Simulation summary

At the rev-vdW-DF2 level, O(ads) on Ru(0001) predosed with O to 5.0 atoms per nm² (supercell area of 1.59 nm²) (remark: this method missed its lab check on clean surfaces; the clean surface's cell may differ in width) shows a change in adsorbate binding energy from the clean surface (positive = weakened, negative = strengthened) of 0.55 eV.

At the optB88-vdW//rev-vdW-DF2 level, (CH3)3CN-precovered Mo(110) (1.7 (CH3)3CN per nm²) with adsorbed NH3 (supercell area of 1.75 nm²) (remark: the same calculation in rev-vdW-DF2 missed its lab check on clean surfaces; the clean surface's cell may differ in width) shows a change in adsorbate binding energy from the clean surface (positive = weakened, negative = strengthened) of 0.09 eV.

At the optB88-vdW//rev-vdW-DF2 level, Si2H6 adsorbed on Si-terminated C54 TiSi2(111) with 8.8 × 10¹⁴ atoms/cm² of predeposited Si (supercell area of 1.36 nm²) (remark: the same calculation in rev-vdW-DF2 missed its lab check on clean surfaces; an adsorbed state may be short-lived; it binds differently on the clean surface) shows a change in adsorbate binding energy from the clean surface (positive = weakened, negative = strengthened) of 0.07 eV.

According to optB88-vdW//rev-vdW-DF2, NH3/Ir(111) (methylcyclopentadienyl precoverage 1.2 nm⁻²) (supercell area of 1.61 nm²) (remark: the same calculation in rev-vdW-DF2 missed its lab check on clean surfaces; the clean surface's cell may differ in width) has a change in adsorbate binding energy from the clean surface (positive = weakened, negative = strengthened) of 0.23 eV.

At the optB88-vdW//rev-vdW-DF2 level, Rh(CH2CHCH2)3 adsorbed on Rh(111) already carrying 12.7 H adatoms per square nanometre (supercell area of 1.57 nm²) (remark: the same calculation in rev-vdW-DF2 missed its lab check on clean surfaces; it may split as it lands) shows a change in adsorbate binding energy from the clean surface (positive = weakened, negative = strengthened) of 0.17 eV.

At the optB88-vdW//rev-vdW-DF2 level, SiH4 adsorbed on Ni/Si-terminated NiSi(111) precovered with 0.6 iPr-dad per nm² (1.54 nm² cell, iPr-dad: 1,4-diisopropyl-1,4-diazabutadiene) (remark: the same calculation in rev-vdW-DF2 missed its lab check on clean surfaces; the clean surface's cell may differ in width) shows a change in adsorbate binding energy from the clean surface (positive = weakened, negative = strengthened) of -0.04 eV.

According to rev-vdW-DF2, AlH(CH3) adsorbed on Al-terminated θ-CuAl2(001) precovered with 2.2 acac per nm² (1.83 nm² cell, acac: acetylacetonate) (remark: this method missed its lab check on clean surfaces; the surface itself rearranges; the layer has a lower arrangement that the search missed; the clean surface's cell may differ in width) has a change in adsorbate binding energy from the clean surface (positive = weakened, negative = strengthened) of -0.27 eV.

At the rev-vdW-DF2 level, Ni(acac)2 adsorbed on Al/Ni-terminated NiAl(110) precovered with 12.2 Al per nm² (1.64 nm² cell, acac: acetylacetonate) (remark: this method missed its lab check on clean surfaces; an adsorbed state may be short-lived; it binds differently on the clean surface) shows a change in adsorbate binding energy from the clean surface (positive = weakened, negative = strengthened) of -1.50 eV.